Compound & Symmetry & System & Functional & Remark & Result \\
\hline
gas-phase reaction Al(tBu)Cl2 → AlCl2 + tBu & - & - & PBE0-D3(BJ) & - & Al-C distance to the leaving ligand in the reactant 1.959 Å; total Wiberg-Mayer bond order to the leaving ligand 0.77; relaxed force constant of the bond that breaks 215 N/m; Bader charge on the leaving ligand in the reactant -0.68 e; electronic dissociation energy to unrelaxed fragments 321 kJ/mol \\
Cl_O in amorphous In-Ga-Zn-O (In:Ga:Zn = 3:2:1) & - & charge +1, as a chloride ion, with Cl bonded to Ga at 2.44 Å, In at 2.49 Å, In at 2.55 Å, In at 2.64 Å & DFT-r2SCAN & a learned potential made the glass & highest harmonic wavenumber of the defect's atoms, with the host held 315 cm-1; Bader charge of that Cl -0.61 e \\
reaction MoHCp(CO)3(g) + 1/12 (CH3)3CNH2(g) → Mo(s) + 5/3 CH2CHCCH(g) + 1/12 CH3CN(g) + 3/2 CO2(g) & - & - & ωB97M(2) with measured sublimation enthalpies & the same calculation in ωB97M-V missed its lab check & reaction enthalpy at 298 K 2.96 eV \\
entrance-channel complex of the gas-phase CuI + Si$_2$H$_6$ → Cu(SiH$_3$) + SiH$_3$I silylation & - & spin singlet & PW6B95-D3(BJ)//ωB97X-D3(BJ) & not checked against measurements & enthalpy at 298 K relative to the separated reactants -93.2 kJ/mol \\
Te substituting for Hf at the 180° domain wall on (010) in ferroelectric orthorhombic (Pca2_1) Hf$_{0.5}$Zr$_{0.5}$O$_2$ & - & tetragonal distortion in antiphase across a Pbca-like boundary, polar layers not offset, cation planes alternating along the c axis, net charge 0, defect at nonpolar parent coordinates (0, 0, 0), 53 Å² of boundary per defect, boundary motion with O traversing the cation plane & PBEsol on r2SCAN+rVV10 geometries & not checked against measurements & barrier for the wall to step through the defect (easier direction) 0.689 eV; barrier for the wall to step through the defect (harder direction) 0.806 eV; highest overall climb for the wall to pass the defect (easier direction) 0.844 eV; highest overall climb for the wall to pass the defect (harder direction) 0.871 eV; barrier for the same area of wall without the defect 0.729 eV \\
zinc blende GaN with Be on 8.33% of the cation sites and O on 8.33% of the anion sites & - & stress-free, one quasi-random Ga44Be4N44O4 cell & HSE06 on r2SCAN+rVV10 geometries & this method missed its lab check & calculated band gap (counting any defect levels) 3.19 eV \\
a-InGaZnO$_4$ (cooling rate 3 K/ps) & - & H atom (neighbours In at 1.80 Å (which has 5 O), In at 2.16 Å (3 O); nearest O at 2.42 and 2.65 Å) at an O vacancy holding one H (charge -1; as H on metal; the missing O was bonded to 3 In; nearest metals In at 1.6 Å, In at 2.1 Å, In at 2.2 Å, Ga at 2.9 Å and Ga at 3.5 Å) & HSE06 on r2SCAN geometries & such values missed their lab check, which had only other elements; a learned potential made the glass; metals trap two of the electrons, and in HSE06 such forms are almost never as stable as charge +1 & quadrupole coupling C_Q of ²H 0.052 MHz; field-gradient asymmetry η 0.26 \\
amorphous indium gallium zinc oxide (In:Ga:Zn = 2:1:1 in atomic ratio) with interstitial hydrogen & - & charge 0, H coordinated to Zn at 1.73 Å, nearest-neighbour O of H at 2.36 Å & DFT-r2SCAN & a learned potential made the glass & Bader charge of H -0.21 e \\
Al(CH$_3$)$_2$* → Al(CH$_3$)* + CH$_3$* on Al-terminated RuAl(100) & - & - & rev-vdW-DF2 & this method missed its lab check & activation barrier from the adsorbed reactant 0.60 eV \\
gas-phase reaction Al(CH3CH(CH2)CH3)2(N(CH3)2) → Al(CH3CH(CH2)CH2)(CH3CH(CH2)CH3) + HN(CH3)2 & - & - & transition-state theory on ωB97M(2)//PBE0-D3(BJ) with Lindemann falloff & the same calculation in ωB97M-V missed its lab check on main-group rates; the saddle lies below the separated products & log10 of the rate constant in s⁻¹ (300 °C, in 100 Pa of N2) -3.1 \\
CCCO/Cu(111) adsorption system & - & - & RPBE//rev-vdW-DF2 & the same calculation in rev-vdW-DF2 missed its lab check & formation energy (against CH4(g), H2O(g) and H2(g)) 7.01 eV \\
gaseous SnH2Et2⁻ & - & doublet, anion of: diethyldihydridotin & ωB97X-D3(BJ) & the ion is at best metastable & Hirshfeld charge on the Sn atom 0.02 e; Hirshfeld charge on each lone H on the central Sn -0.20 e; Hirshfeld charge on each ethyl ligand -0.31 e; Hirshfeld spin population on the Sn atom 0.53; Hirshfeld spin population on each lone H on the central Sn 0.21; Hirshfeld spin population on each ethyl ligand 0.03 \\
Br-transfer step from adsorbed W(C$_2$H$_4$)Br to the W(110) surface, W(C$_2$H$_4$)Br* → W(C$_2$H$_4$)* + Br* & - & - & r2SCAN+rVV10//rev-vdW-DF2 & this method puts whole depositions too far uphill & reaction energy (each species adsorbed separately) 0.27 eV \\
amorphous Al2O3 with 7.2 OH per nm² & - & reaction O-H* + Ru(EtCp)(NC4H4) → O-Ru(NC4H4)* + EtCpH (Ru(EtCp)(NC4H4) = (ethylcyclopentadienyl)(pyrrolyl)ruthenium), 1.11 nm² cell & r2SCAN+rVV10 & not checked against measurements; one patch of a glass that a learned potential made; the slab has a lower form & reaction energy (from the separated reactants to the adsorbed products) 0.11 eV; reaction energy (from the separated reactants to the separated products) 1.87 eV; reaction energy (from the separated reactants to the separated products, with the surface annealed) 1.46 eV; desorption energy of the gaseous product 1.76 eV \\
amorphous oxide of Ga and Zn in the atomic ratio 1:2 & - & Zn atom (neighbours O at 1.93, 1.95, 2.01 and 2.10 Å; nearest metal Zn at 2.76 Å; 5.08 Å from the defect) at an O vacancy (charge +1; the missing O was bonded to 1 Ga and 3 Zn; nearest metals Ga at 1.9 Å, Zn at 2.2 Å, Zn at 2.3 Å, Zn at 2.5 Å and Zn at 3.5 Å) & LAK on r2SCAN geometries & not checked against measurements; a learned potential made the glass; it may ionize in a larger cell; the isotropic part lacks core polarization; this form is never the stable one in HSE06 & isotropic ⁶⁷Zn hyperfine coupling 23.5 MHz; principal ⁶⁷Zn hyperfine value (smallest in size) 22.4 MHz; principal ⁶⁷Zn hyperfine value (middle in size) 22.9 MHz; principal ⁶⁷Zn hyperfine value (largest in size) 25.4 MHz \\
bare Si(100), with buckled dimers (p(2×2)) & - & reacted SiMe3(NHSiMe3) (split into C3H9Si (on Si) and C3H10NSi (on Si)), coverage 0.85 per nm² & r2SCAN on r2SCAN+rVV10 geometries & other products may be lower & shift of the vacuum level by the adsorbate (relative to the adsorbate-free surface) -0.71 eV \\
gas-phase reaction Si(NEtMe)4 → Si(NHMe)(NEtMe)3 + C2H4 & - & - & r2SCAN-D4//PBE0-D3(BJ) & not checked against measurements & reaction enthalpy at 298 K 85.1 kJ/mol \\
β-Si3N4(0001) with 6.0 NH2 and 6.0 NH per nm² & - & band of the N-H stretch of hydrogen-bonded NH bonded to two Si (2 modes per cell) at the reacting site after the step N-H* + SiMe2(NMe2)2 → N-SiMe2(NMe2)* + HNMe2, 1.5 nm² cell & DFT-PBEsol & such values missed their lab check in r2SCAN+rVV10; the product may have lower forms & harmonic wavenumber (intensity-weighted mean) 3123 cm-1 \\
C adatom layer on the (211) face of rhodium & - & surface cell area 1.07 nm² & optB88-vdW//rev-vdW-DF2 & the surface itself rearranges & mean formation energy per adsorbate (5.6 per nm², against CH4(g) and H2(g)) 1.41 eV; mean formation energy per adsorbate (7.5 per nm², against CH4(g) and H2(g)) 1.48 eV; mean formation energy per adsorbate (9.4 per nm², against CH4(g) and H2(g)) 1.52 eV; mean formation energy per adsorbate (11.2 per nm², against CH4(g) and H2(g)) 1.62 eV; mean formation energy per adsorbate (13.1 per nm², against CH4(g) and H2(g)) 1.81 eV \\
bulk crystalline MgF$_2$ & P42/mnm & etch reaction MgF2(s) + CH4(g) → MgF(CH3)(g) + HF(g) & rev-vdW-DF2//r2SCAN+rVV10 & only r2SCAN+rVV10 has a lab check's verdict & overall reaction energy per atom removed 5.78 eV \\
hydrogenated amorphous silicon carbide (SiC:H) with 42% H (modelled as Si40C44H60) & - & one He atom & rev-vdW-DF2 on r2SCAN+rVV10 geometries & not checked against measurements; the glass is a bond-switching model & solution energy at the lowest site (from the free gas, negative if bound, median over 5 cells) -0.02 eV \\
the reaction SiBrI3* → SiI3* + Br* on Si-terminated TiSi(210) (axes b < c < a) & - & - & r2SCAN+rVV10//rev-vdW-DF2 & not checked against measurements; an adsorbate has partly split & reaction energy (each species adsorbed separately) -0.64 eV \\
gaseous GeMe3(StBu) & - & name: (tert-butanethiolato)trimethylgermane & ωB97M-V without VV10//ωB97X-D3(BJ) & - & dipole moment 1.71 D \\
O$_3$ on the fluorinated (001) surface of monoclinic HfO$_2$ carrying 7.6 bridging F atoms per nm² & - & coverage 0.95 × 10¹⁴ cm⁻², molecular state & r2SCAN+rVV10 & not checked against measurements; one of several forms of this termination; the surface is metastable, as it has a lower form & adsorption energy (negative if bound) -0.79 eV \\